DFT results

| crystal | symmetry | theory | energy of mixing from SrPdMnGe2 and SrPdMnSi2 in the I-4m2 structure [meV/atom] | Poisson's ratio (Hill average) | longitudinal speed of sound in a polycrystal [km/s] | transverse speed of sound in a polycrystal [km/s] | elastic Debye temperature [K] |
|---|---|---|---|---|---|---|---|
| Sr2Pd2Mn2SiGe3 | C2 | DFT-PBEsol | -0.289 | 0.268 | 4.614 | 2.598 | 324.2 |